DFT results

formula; space group; case; theory; remark; result
rhombohedral Mo3 O8 Sr2; R3m, No. 160; -; HSE; -; net magnetization 0.00 Bohr magnetons per atom
RbGeON; Ima2; (110) surface; r²SCAN; -; surface energy γ 0.64 J m-2
tetragonal Al2 Mg1 Sb4 Sn1; I-4, No. 82; -; r2SCAN+rVV10; -; enthalpy of formation -0.20 eV atom⁻¹
tetragonal Ir4 Ni1; I4/m, No. 87; -; r²SCAN; -; net magnetization 0.24 Bohr magnetons per atom
orthorhombic Cd1 S2; Pbca, No. 61; -; r2SCAN+rVV10; -; "density 4.61 g/cm3; energy relative to competing phases 39 meV/atom; cohesive energy 2.98 eV atom⁻¹"
cubic Ba1 Cu1 Si1; P2₁3, No. 198; -; GGA-PBEsol; -; enthalpy of formation -0.33 eV atom⁻¹
orthorhombic Ba1 O7 Te2; P2₁2₁2₁, No. 19; -; r²SCAN; -; mean atomic volume 15.7 A^3/atom
monoclinic Ag7 Ba1 F48 Fe1 V7; Cm, No. 8; -; r²SCAN; -; enthalpy of formation -2.60 eV atom⁻¹
Au2Al3Pb; P-3m1; (0001) surface; GGA-PBEsol; -; surface energy γ 0.29 J m-2
triclinic Au1 Co7 Mo8 O48 Sr16; P-1, No. 2; -; r2SCAN+U; the magnetic order is undecided; net magnetization 0.10 Bohr magnetons per atom
orthorhombic Ge2 Ni1; Cmce, No. 64; -; r²SCAN; -; net magnetization 0.00 Bohr magnetons per atom
orthorhombic Ba1 Ca1 Ga4 O8; Imm2, No. 44; -; HSE; -; calculated band-gap energy 4.89 eV
tetragonal C14 Cs1 Sc19; I4/m, No. 87; -; r²SCAN; -; bulk modulus 108 GPa
cubic Hf1 Mo7; Im-3m, No. 229; -; r²SCAN; -; enthalpy of formation -0.03 eV atom⁻¹
TlCu31O48; R3; -; r2SCAN+U; -; enthalpy of formation -0.48 eV atom⁻¹
cubic Mo2 Sc1 W1; Fm-3m, No. 225; -; r²SCAN; -; mean atomic volume 16.5 A^3/atom